Relaxed structures from a DFT study of Zn on Si's site next to interstitial F in Si (Fd-3m)

They can include metastable forms and reference structures, such as a clean host or a free molecule. Learned potentials proposed many of the starting structures, and made any amorphous part.

A periodic cell (FSi255Zn, net moment 1 μB), relaxed in DD-r2SCAN (8.5% exact exchange):
257
Lattice="-10.8755 10.8755 10.8755 10.8755 -10.8755 10.8755 10.8755 10.8755 -10.8755" pbc="T T T"
Si 9.517 9.52 -9.517
Si 10.893 8.176 -8.16
Si 9.547 6.828 -6.795
Si 10.886 5.444 -5.441
Si 5.446 5.459 -5.428
Si 8.155 8.162 -5.444
Si 5.437 16.309 -5.437
Si 4.092 4.09 -4.066
Si 9.537 4.092 -4.065
Si 6.801 6.812 -4.068
Si 12.238 6.8 -4.083
Si 9.507 9.52 -4.087
Si 6.774 12.237 -4.1
Si 4.074 14.952 -4.076
Si 8.12 10.874 -2.753
Si 5.446 2.729 -2.697
Si 10.886 2.716 -2.712
Si 2.719 5.443 -2.714
Si 8.158 5.442 -2.715
Si 13.589 5.414 -2.743
Si 5.434 8.163 -2.713
Si 10.864 8.153 -2.733
Si 2.716 10.876 -2.718
Si 5.433 13.594 -2.721
Si 2.717 16.296 -2.701
Si 4.079 1.361 -1.354
Si 14.956 1.359 -1.36
Si 12.238 4.073 -1.357
Si 4.077 6.8 -1.356
Si 9.514 6.799 -1.357
Si 14.95 6.763 -1.393
Si 6.793 9.519 -1.359
Si 12.205 9.524 -1.38
Si 4.077 12.234 -1.359
Si 9.461 12.238 -1.412
Si 6.791 14.957 -1.362
Si 4.076 17.671 -1.358
Si 1.356 20.391 -1.357
Si 9.547 1.361 -1.328
Si 6.801 4.089 -1.345
Si 1.359 14.942 -1.348
Si 13.538 8.095 -0.061
Si 10.808 10.896 -0.064
Si 5.437 -0.003 0.002
Si 10.893 -0.004 0.019
Si 16.311 0 0.002
Si 2.716 2.721 0
Si 8.155 2.712 0.006
Si 13.599 2.717 0.002
Si 5.434 5.443 0.007
Si 10.864 5.423 -0.003
Si 2.716 8.157 0.001
Si 8.154 8.159 0.002
Si -0.002 10.874 0
Si 5.436 10.877 0.001
Si 2.719 13.587 0.007
Si 8.15 13.597 -0.006
Si 0.002 16.312 -0.001
Si 4.075 -1.359 1.36
Si 9.517 -1.361 1.364
Si 14.951 -1.359 1.36
Si 1.357 1.361 1.359
Si 6.793 1.355 1.363
Si 12.243 1.361 1.369
Si 17.672 1.36 1.358
Si 4.074 4.079 1.361
Si 9.507 4.069 1.364
Si 14.953 4.078 1.362
Si 1.357 6.796 1.357
Si 6.793 6.798 1.362
Si 12.205 6.776 1.368
Si -1.362 9.519 1.362
Si 4.078 9.515 1.358
Si 9.516 9.514 1.358
Si 1.359 12.23 1.361
Si 6.797 12.236 1.358
Si -1.356 14.954 1.358
Si 4.079 14.953 1.36
Si 1.361 17.673 1.359
Si 5.435 -2.717 2.719
Si 10.874 -2.721 2.723
Si 16.313 -2.717 2.717
Si 2.719 0.003 2.717
Si 8.156 -0.002 2.721
Si 13.594 -0.002 2.723
Si 19.031 0.002 2.717
Si -0.001 2.72 2.719
Si 5.423 2.707 2.718
Si 10.874 2.717 2.722
Si 16.313 2.719 2.719
Si -2.718 5.435 2.719
Si 2.716 5.439 2.719
Si 8.12 5.403 2.718
Si 13.588 5.433 2.719
Si 10.808 8.093 2.74
Si -0.002 8.157 2.717
Si 5.436 8.158 2.721
Si -2.714 10.883 2.727
Si 2.719 10.872 2.716
Si 8.156 10.871 2.715
Si 0.003 13.595 2.718
Si 5.439 13.594 2.719
Si 2.721 16.314 2.718
Si -2.668 16.363 2.713
Si 4.08 -4.079 4.078
Si 14.954 -4.073 4.08
Si 6.797 -1.361 4.079
Si 12.233 -1.361 4.08
Si 17.669 -1.356 4.074
Si 1.368 -1.35 4.08
Si -1.361 1.361 4.077
Si 4.072 1.355 4.08
Si 9.515 1.358 4.08
Si 14.947 1.361 4.074
Si -4.077 4.077 4.078
Si 1.357 4.08 4.078
Si 6.774 4.057 4.081
Si 12.229 4.077 4.083
Si 9.461 6.745 4.081
Si -1.362 6.799 4.077
Si 4.077 6.798 4.077
Si 14.945 6.787 4.086
Si 12.163 9.372 4.132
Si -4.081 9.537 4.088
Si 1.359 9.518 4.074
Si 6.797 9.515 4.079
Si -1.352 12.241 4.085
Si 4.08 12.229 4.073
Si -3.991 15.044 4.108
Si 1.363 14.954 4.076
Si 2.723 -2.717 5.436
Si 8.156 -2.722 5.438
Si 13.591 -2.719 5.441
Si -0.001 0.003 5.436
Si 5.438 0 5.438
Si 10.874 -0.001 5.439
Si 16.299 -0.001 5.426
Si -2.72 2.719 5.436
Si 2.715 2.72 5.438
Si 8.155 2.717 5.438
Si 13.591 2.718 5.439
Si -0.002 5.441 5.436
Si 5.433 5.436 5.437
Si 10.872 5.437 5.443
Si -2.724 8.159 5.436
Si 2.719 8.164 5.431
Si 8.15 8.15 5.441
Si 10.873 10.845 5.426
Si 0.003 10.874 5.439
Si 5.439 10.875 5.438
Si 2.719 13.585 5.428
Si 13.593 8.125 5.469
Si -2.689 13.611 5.455
Si -5.323 10.893 5.571
Si 6.795 -4.078 6.8
Si 12.232 -4.085 6.793
Si 4.077 -1.357 6.797
Si 9.516 -1.363 6.796
Si 14.95 -1.358 6.798
Si 1.354 1.364 6.796
Si 6.798 1.359 6.796
Si 12.232 1.359 6.799
Si -1.361 4.082 6.795
Si 4.074 4.08 6.796
Si 9.515 4.076 6.801
Si -4.081 6.798 6.796
Si 1.36 6.808 6.785
Si 6.791 6.795 6.8
Si 12.24 6.777 6.825
Si -6.798 9.522 6.806
Si -1.356 9.515 6.798
Si 4.079 9.517 6.796
Si 9.508 9.515 6.803
Si 1.363 12.232 6.797
Si 6.802 12.234 6.794
Si 4.081 14.939 6.783
Si -3.991 12.265 6.887
Si 2.717 5.455 8.139
Si 8.156 -5.439 8.156
Si 5.433 -2.714 8.161
Si 10.873 -2.723 8.156
Si 2.713 0 8.153
Si 8.158 0 8.154
Si -0.004 2.724 8.156
Si 5.437 2.719 8.152
Si 10.873 2.716 8.161
Si -2.721 5.439 8.156
Si 8.155 5.437 8.158
Si -5.438 8.157 8.159
Si 0.002 8.156 8.156
Si 5.435 8.157 8.158
Si 10.874 8.155 8.158
Si -8.156 10.876 8.165
Si -2.668 10.869 8.207
Si 2.721 10.874 8.157
Si 8.15 10.872 8.16
Si 5.44 13.593 8.155
Si 6.795 -6.794 9.517
Si 12.232 -6.802 9.509
Si 9.51 -4.077 9.518
Si 12.232 -1.362 9.515
Si 6.795 -1.35 9.519
Si 4.069 1.367 9.506
Si 9.514 1.358 9.518
Si 1.364 4.106 9.496
Si 6.794 4.077 9.517
Si -1.361 6.799 9.516
Si 4.076 6.799 9.515
Si 9.515 6.796 9.518
Si -4.075 9.514 9.522
Si 1.361 9.516 9.517
Si 6.792 9.517 9.519
Si 2.718 2.75 10.844
Si 10.874 -10.872 10.874
Si 8.156 -8.156 10.872
Si 5.433 -5.433 10.881
Si 10.873 -5.439 10.871
Si 8.149 -2.713 10.882
Si 5.422 0.017 10.879
Si 8.152 2.716 10.878
Si -5.44 5.439 10.876
Si -0.002 5.439 10.874
Si 5.438 5.44 10.876
Si -8.158 8.157 10.875
Si -2.718 8.155 10.88
Si 2.718 8.156 10.876
Si 8.157 8.16 10.874
Si 4.127 -1.511 12.084
Si 1.287 1.412 12.091
Si 9.516 -6.798 12.232
Si 6.796 -4.075 12.245
Si -1.367 4.084 12.234
Si 4.078 4.087 12.241
Si -4.083 6.8 12.236
Si 1.356 6.799 12.234
Si 6.8 6.803 12.233
Si 6.795 1.369 12.256
Zn 2.196 -0.399 13.196
Si 5.422 -2.716 13.612
Si -0.002 2.707 13.564
Si 5.552 2.852 13.612
Si -2.726 5.441 13.591
Si 2.72 5.446 13.595
F 3.813 0.501 14.095
Si -1.346 1.347 14.941
Si 1.359 4.067 14.93
Si -4.074 4.075 14.953
Si -1.361 6.791 14.953
Si 4.392 1.585 15.179
Si -2.709 2.709 16.304
Si 2.713 2.736 16.33
Si -5.436 5.435 16.312
Si 0.003 5.425 16.304
Si 1.359 1.336 17.661
Si -1.359 4.073 17.668
Si 0.003 2.71 19.02
Si -1.361 1.359 20.386

A periodic cell (FSi255Zn, charge -1), relaxed in DD-r2SCAN (8.5% exact exchange):
257
Lattice="-10.8755 10.8755 10.8755 10.8755 -10.8755 10.8755 10.8755 10.8755 -10.8755" pbc="T T T"
Si 9.515 9.515 -9.515
Si 10.879 8.161 -8.156
Si 8.157 10.874 -8.154
Si 9.521 6.805 -6.797
Si 14.949 6.799 -6.799
Si 6.797 9.514 -6.795
Si 10.873 5.44 -5.437
Si 8.159 8.158 -5.433
Si 13.591 8.156 -5.438
Si 9.514 4.078 -4.078
Si 6.797 6.796 -4.079
Si 12.23 6.801 -4.077
Si 4.08 9.515 -4.077
Si 9.515 9.519 -4.073
Si 6.789 12.236 -4.083
Si 4.075 14.958 -4.076
Si 4.07 4.124 -4.033
Si 13.588 5.393 -2.766
Si 5.438 2.725 -2.719
Si 10.874 2.717 -2.718
Si 8.158 5.441 -2.715
Si 2.72 5.471 -2.685
Si 5.44 8.158 -2.716
Si 10.88 8.167 -2.706
Si 2.721 10.877 -2.719
Si 8.147 10.882 -2.725
Si 5.435 13.598 -2.721
Si 2.713 16.302 -2.703
Si 14.95 1.357 -1.357
Si 20.391 1.357 -1.358
Si 1.362 4.077 -1.358
Si 6.797 4.08 -1.357
Si 12.232 4.076 -1.36
Si 17.682 4.064 -1.366
Si 14.979 6.718 -1.44
Si 9.517 6.802 -1.354
Si 1.362 9.52 -1.357
Si 6.801 9.516 -1.359
Si 4.08 12.235 -1.358
Si 9.513 12.223 -1.365
Si 6.796 14.953 -1.359
Si 9.524 1.359 -1.348
Si 4.08 6.818 -1.337
Si 1.36 14.945 -1.348
Si 13.609 8.041 -0.106
Si 5.436 0.002 -0.002
Si 10.881 0 0.006
Si 16.301 -0.001 0.013
Si 2.721 2.718 -0.001
Si 8.158 2.721 0.002
Si 13.592 2.718 0
Si 19.037 2.711 0.003
Si 0.009 5.431 0.002
Si 5.439 5.442 0.005
Si 10.878 5.443 0.005
Si 16.324 5.416 -0.011
Si 2.719 8.169 0.014
Si 8.163 8.165 0.01
Si 0.001 10.877 0
Si 5.441 10.876 0.001
Si 2.719 13.588 0.007
Si -0.003 16.311 0.002
Si 2.715 19.034 -0.002
Si 0 21.748 -0.001
Si 9.516 -1.36 1.359
Si 14.949 -1.363 1.365
Si 4.065 -1.347 1.357
Si 1.358 1.36 1.358
Si 6.796 1.36 1.358
Si 12.236 1.36 1.364
Si 17.672 1.357 1.363
Si -1.349 4.067 1.36
Si 4.078 4.079 1.36
Si 9.515 4.081 1.361
Si 14.955 4.074 1.358
Si 1.361 6.797 1.363
Si 6.8 6.799 1.362
Si 12.24 6.8 1.367
Si -1.355 9.514 1.358
Si 4.082 9.521 1.367
Si 9.527 9.522 1.367
Si 1.358 12.233 1.365
Si 6.802 12.234 1.358
Si -1.363 14.954 1.361
Si 4.078 14.953 1.36
Si 1.358 17.673 1.359
Si 5.417 -2.699 2.719
Si 16.312 -2.723 2.722
Si 2.712 0.006 2.72
Si 8.157 0.002 2.717
Si 13.598 0 2.718
Si 0.004 2.714 2.722
Si 5.432 2.714 2.72
Si 10.875 2.722 2.719
Si 16.315 2.718 2.721
Si -2.7 5.419 2.72
Si 2.72 5.437 2.722
Si 8.145 5.428 2.724
Si 13.596 5.433 2.718
Si 0 8.155 2.721
Si 5.44 8.157 2.723
Si 10.87 8.156 2.74
Si -2.715 10.873 2.717
Si 2.718 10.873 2.72
Si 8.162 10.879 2.724
Si -0.004 13.595 2.72
Si 5.439 13.591 2.714
Si -2.711 16.322 2.724
Si 2.716 16.313 2.717
Si 9.515 -4.075 4.074
Si 1.358 -1.356 4.08
Si 6.795 -1.355 4.076
Si 12.246 -1.363 4.069
Si -1.36 1.359 4.082
Si 4.073 1.36 4.08
Si 9.516 1.361 4.077
Si 14.952 1.36 4.078
Si -4.081 4.081 4.081
Si 1.359 4.079 4.082
Si 6.788 4.071 4.078
Si 12.233 4.079 4.081
Si -1.363 6.8 4.082
Si 4.079 6.797 4.081
Si 9.508 6.784 4.068
Si 14.935 6.804 4.083
Si 1.358 9.517 4.079
Si 6.802 9.515 4.08
Si -1.361 12.236 4.081
Si 4.081 12.226 4.071
Si -4.068 14.957 4.067
Si 1.357 14.954 4.078
Si 6.794 14.953 4.074
Si 12.158 9.477 4.162
Si 10.877 -5.432 5.439
Si 8.163 -2.716 5.426
Si 13.599 -2.721 5.438
Si 0 0.001 5.443
Si 5.438 0.002 5.437
Si 10.896 0.003 5.417
Si 16.31 0 5.435
Si -2.721 2.721 5.439
Si 2.717 2.719 5.443
Si 8.154 2.72 5.438
Si 13.595 2.722 5.438
Si -0.003 5.439 5.44
Si 5.436 5.434 5.442
Si 10.874 5.44 5.441
Si -2.729 8.164 5.436
Si 2.718 8.159 5.436
Si 8.16 8.154 5.44
Si -0.003 10.874 5.438
Si 5.439 10.871 5.438
Si -2.723 13.595 5.44
Si 2.715 13.577 5.421
Si 8.151 13.592 5.439
Si -5.436 16.308 5.44
Si 5.434 16.306 5.426
Si 13.567 8.153 5.456
Si -5.438 10.904 5.455
Si 10.827 10.854 5.485
Si 6.809 -4.092 6.775
Si 12.237 -4.074 6.801
Si 4.08 -1.362 6.793
Si 9.548 -1.361 6.764
Si 1.359 1.359 6.803
Si 6.794 1.363 6.797
Si 12.238 1.36 6.797
Si -1.359 4.077 6.801
Si 4.076 4.078 6.803
Si 9.515 4.079 6.798
Si -4.084 6.802 6.799
Si 1.358 6.804 6.793
Si 6.797 6.796 6.797
Si 12.24 6.781 6.814
Si -1.364 9.519 6.799
Si 4.078 9.514 6.798
Si 9.473 9.524 6.839
Si -4.064 12.229 6.813
Si 1.358 12.232 6.797
Si 6.793 12.233 6.801
Si 4.079 14.926 6.769
Si 5.454 -2.735 8.125
Si 8.209 0.007 8.102
Si 8.162 -5.444 8.151
Si 10.883 -2.715 8.153
Si 2.724 -0.005 8.158
Si 0 2.718 8.164
Si 5.428 2.713 8.169
Si 10.877 2.72 8.158
Si -2.722 5.44 8.156
Si 2.712 5.445 8.151
Si 8.153 5.435 8.16
Si -5.446 8.164 8.154
Si -0.004 8.159 8.155
Si 5.435 8.153 8.16
Si 10.869 8.155 8.157
Si -2.709 10.881 8.172
Si 2.717 10.873 8.157
Si 8.125 10.874 8.188
Si 5.433 13.587 8.154
Si 6.89 -1.388 9.423
Si 9.532 -4.09 9.509
Si 1.368 -1.35 9.533
Si 4.072 1.347 9.533
Si 9.518 1.362 9.515
Si 1.372 4.078 9.512
Si 6.791 4.076 9.522
Si -6.799 6.798 9.515
Si -1.359 6.797 9.516
Si 4.077 6.792 9.517
Si 9.514 6.796 9.518
Si -4.079 9.517 9.515
Si 1.359 9.514 9.518
Si 6.777 9.514 9.536
Si -6.797 12.236 9.512
Si 5.571 -0.022 10.751
Si 8.181 -2.731 10.863
Si 0.001 0.029 10.895
Si -2.717 2.722 10.874
Si 2.691 2.713 10.896
Si 8.15 2.714 10.881
Si -5.442 5.441 10.875
Si -0.003 5.434 10.874
Si 5.428 5.43 10.885
Si -2.722 8.159 10.875
Si 2.718 8.153 10.876
Si 8.152 8.154 10.88
Si 4.348 -1.617 11.923
Si 6.831 -4.112 12.22
Si 6.792 1.35 12.24
Si 1.24 1.475 12.243
Si -1.422 4.141 12.24
Si 4.071 4.065 12.243
Si -4.109 6.827 12.234
Si 1.359 6.791 12.234
Si 6.795 6.793 12.237
F 3.354 -0.546 12.618
Si 5.487 -2.769 13.601
Si 5.433 2.718 13.616
Si -0.084 2.802 13.588
Si 2.714 5.431 13.599
Si -2.764 5.482 13.594
Si 0.002 8.155 13.59
Zn 2.272 0.44 14.055
Si 6.788 -1.341 14.958
Si -1.36 1.366 14.962
Si 4.107 1.44 15.044
Si 1.352 4.079 14.962
Si 4.079 6.791 14.955
Si 5.431 -5.429 16.311
Si 2.737 2.773 16.366
Si 4.073 -1.355 17.665
Si 1.356 1.362 17.666
Si -1.356 4.074 17.67
Si 2.715 0.003 19.027
Si 0.003 2.715 19.032
Si 1.357 -1.36 20.388

A periodic cell (FSi255Zn, net moment 1 μB), relaxed in r2SCAN:
257
Lattice="-10.8885 10.8885 10.8885 10.8885 -10.8885 10.8885 10.8885 10.8885 -10.8885" pbc="T T T"
Si 9.528 9.531 -9.528
Si 10.907 8.185 -8.17
Si 9.558 6.836 -6.804
Si 8.165 8.172 -5.451
Si 5.453 5.467 -5.434
Si 10.899 5.45 -5.448
Si 5.443 16.329 -5.444
Si 4.098 4.099 -4.067
Si 9.549 4.096 -4.07
Si 6.81 6.82 -4.073
Si 12.253 6.807 -4.089
Si 9.519 9.531 -4.093
Si 6.783 12.251 -4.104
Si 4.08 14.97 -4.081
Si 8.131 10.887 -2.756
Si 5.453 2.733 -2.699
Si 10.899 2.718 -2.716
Si 8.168 5.448 -2.718
Si 13.605 5.418 -2.748
Si 2.722 5.452 -2.714
Si 5.44 8.173 -2.716
Si 10.877 8.163 -2.737
Si 2.719 10.889 -2.721
Si 5.44 13.61 -2.724
Si 2.72 16.315 -2.705
Si 4.084 1.363 -1.355
Si 14.974 1.36 -1.362
Si 12.253 4.077 -1.359
Si 4.082 6.81 -1.356
Si 9.526 6.807 -1.359
Si 14.969 6.768 -1.399
Si 6.801 9.53 -1.361
Si 12.221 9.533 -1.382
Si 4.082 12.248 -1.36
Si 9.474 12.251 -1.413
Si 6.8 14.974 -1.363
Si 4.081 17.692 -1.36
Si 1.358 20.415 -1.359
Si 9.558 1.363 -1.33
Si 6.81 4.094 -1.346
Si 1.361 14.96 -1.35
Si 13.559 8.102 -0.064
Si 10.822 10.907 -0.064
Si 5.444 -0.003 0.002
Si 10.907 -0.004 0.019
Si 16.331 0 0.002
Si 2.719 2.725 0.001
Si 8.165 2.716 0.006
Si 13.615 2.72 0.002
Si 5.44 5.45 0.007
Si 10.877 5.429 -0.004
Si 2.72 8.168 0.002
Si 8.163 8.168 0.002
Si -0.002 10.887 0
Si 5.443 10.89 0.001
Si 2.722 13.604 0.007
Si 8.161 13.613 -0.006
Si 0.001 16.331 -0.001
Si 4.08 -1.361 1.361
Si 9.528 -1.362 1.365
Si 14.969 -1.361 1.361
Si 1.359 1.363 1.36
Si 6.802 1.356 1.364
Si 12.258 1.362 1.371
Si 17.693 1.362 1.359
Si 4.079 4.083 1.363
Si 9.519 4.074 1.365
Si 14.971 4.082 1.364
Si 1.358 6.804 1.359
Si 6.801 6.806 1.364
Si 12.221 6.784 1.366
Si -1.364 9.53 1.364
Si 4.084 9.526 1.36
Si 9.527 9.525 1.358
Si 1.361 12.245 1.363
Si 6.806 12.25 1.36
Si -1.358 14.972 1.36
Si 4.084 14.97 1.362
Si 1.362 17.694 1.361
Si 5.442 -2.72 2.722
Si 10.887 -2.724 2.726
Si 16.332 -2.72 2.72
Si 2.722 0.003 2.721
Si 8.166 -0.002 2.724
Si 13.611 -0.002 2.726
Si 19.054 0.002 2.721
Si -0.001 2.723 2.722
Si 5.43 2.71 2.722
Si 10.887 2.72 2.725
Si 16.333 2.722 2.722
Si -2.722 5.442 2.723
Si 2.719 5.445 2.723
Si 8.131 5.41 2.721
Si 13.604 5.441 2.722
Si 10.822 8.102 2.74
Si -0.002 8.167 2.721
Si 5.443 8.167 2.724
Si -2.718 10.896 2.73
Si 2.722 10.885 2.719
Si 8.166 10.884 2.718
Si 0.002 13.611 2.721
Si 5.446 13.61 2.722
Si 2.724 16.333 2.721
Si -2.671 16.383 2.716
Si 4.085 -4.084 4.082
Si 14.973 -4.077 4.085
Si 1.37 -1.351 4.085
Si 6.805 -1.363 4.084
Si 12.247 -1.362 4.085
Si 17.69 -1.358 4.079
Si -1.362 1.362 4.082
Si 4.077 1.357 4.085
Si 9.526 1.359 4.085
Si 14.965 1.363 4.079
Si -4.083 4.082 4.083
Si 1.358 4.085 4.083
Si 6.783 4.062 4.085
Si 12.244 4.082 4.088
Si -1.364 6.808 4.082
Si 4.082 6.806 4.082
Si 9.474 6.753 4.085
Si 14.963 6.797 4.09
Si 12.178 9.387 4.131
Si -4.088 9.548 4.091
Si 1.361 9.529 4.079
Si 6.806 9.526 4.084
Si 4.086 12.243 4.077
Si -1.354 12.255 4.089
Si 1.364 14.971 4.08
Si -3.996 15.061 4.113
Si 2.727 -2.72 5.442
Si 8.166 -2.725 5.444
Si 13.608 -2.722 5.447
Si -0.001 0.003 5.443
Si 5.444 0 5.444
Si 10.887 0 5.446
Si 16.319 -0.001 5.433
Si -2.723 2.722 5.443
Si 2.719 2.723 5.444
Si 8.165 2.721 5.445
Si 13.607 2.722 5.445
Si -0.003 5.448 5.442
Si 5.44 5.442 5.444
Si 10.885 5.444 5.449
Si -2.728 8.169 5.441
Si 2.722 8.173 5.438
Si 8.161 8.16 5.447
Si 0.002 10.887 5.445
Si 5.446 10.888 5.444
Si 10.888 10.859 5.432
Si 2.722 13.6 5.434
Si 13.608 8.137 5.473
Si -2.692 13.628 5.462
Si -5.329 10.907 5.578
Si 6.803 -4.083 6.807
Si 12.247 -4.089 6.801
Si 4.082 -1.358 6.805
Si 9.527 -1.364 6.805
Si 14.968 -1.36 6.806
Si 1.356 1.365 6.804
Si 6.806 1.361 6.804
Si 12.247 1.36 6.807
Si -1.362 4.086 6.803
Si 4.08 4.085 6.804
Si 9.526 4.081 6.809
Si -4.087 6.806 6.803
Si 1.361 6.816 6.793
Si 6.8 6.803 6.808
Si 12.255 6.786 6.832
Si -6.806 9.534 6.814
Si -1.358 9.526 6.806
Si 4.084 9.528 6.804
Si 9.522 9.526 6.81
Si 1.364 12.246 6.805
Si 6.81 12.248 6.802
Si 4.086 14.955 6.789
Si -3.996 12.279 6.896
Si 2.72 5.461 8.149
Si 8.166 -5.445 8.166
Si 5.439 -2.717 8.17
Si 10.886 -2.726 8.166
Si 2.716 -0.001 8.163
Si 8.167 0 8.165
Si -0.003 2.727 8.166
Si 5.443 2.722 8.162
Si 10.886 2.72 8.17
Si -2.724 5.446 8.165
Si 8.164 5.443 8.168
Si -5.445 8.167 8.168
Si 0.001 8.165 8.165
Si 5.442 8.166 8.168
Si 10.887 8.165 8.168
Si -8.165 10.89 8.175
Si -2.671 10.882 8.217
Si 2.724 10.887 8.167
Si 8.161 10.885 8.169
Si 5.446 13.609 8.164
Si 6.803 -6.803 9.528
Si 12.247 -6.809 9.521
Si 9.521 -4.081 9.529
Si 6.802 -1.352 9.531
Si 12.247 -1.363 9.527
Si 4.074 1.368 9.519
Si 9.525 1.36 9.53
Si 1.366 4.11 9.508
Si 6.802 4.081 9.528
Si -1.362 6.807 9.527
Si 4.082 6.806 9.526
Si 9.526 6.804 9.529
Si -4.08 9.526 9.533
Si 1.362 9.527 9.528
Si 6.801 9.528 9.53
Si 10.887 -10.885 10.887
Si 8.166 -8.166 10.886
Si 5.439 -5.44 10.893
Si 10.886 -5.445 10.885
Si 8.158 -2.716 10.895
Si 5.424 0.013 10.894
Si 8.16 2.719 10.891
Si 2.72 2.751 10.859
Si -5.446 5.446 10.889
Si -0.001 5.446 10.887
Si 5.444 5.446 10.889
Si -8.167 8.166 10.888
Si -2.721 8.165 10.892
Si 2.721 8.165 10.888
Si 8.167 8.17 10.887
Si 4.118 -1.506 12.105
Si 1.29 1.409 12.109
Si 9.527 -6.806 12.246
Si -1.367 4.088 12.248
Si 1.358 6.807 12.249
Si 6.808 6.811 12.248
Si 6.802 -4.079 12.259
Si 6.8 1.368 12.27
Si 4.082 4.091 12.257
Si -4.087 6.807 12.25
Zn 2.203 -0.411 13.199
Si 5.424 -2.716 13.624
Si 0 2.71 13.582
Si 5.559 2.855 13.629
Si -2.728 5.447 13.607
Si 2.723 5.452 13.612
F 3.799 0.512 14.126
Si 1.362 4.072 14.95
Si -1.347 1.348 14.959
Si -4.079 4.08 14.971
Si -1.362 6.8 14.971
Si 4.398 1.594 15.205
Si -2.712 2.713 16.324
Si -5.442 5.442 16.331
Si 0.003 5.433 16.324
Si 2.717 2.745 16.356
Si 1.362 1.339 17.683
Si -1.36 4.078 17.689
Si 0.003 2.714 19.044
Si -1.362 1.36 20.411
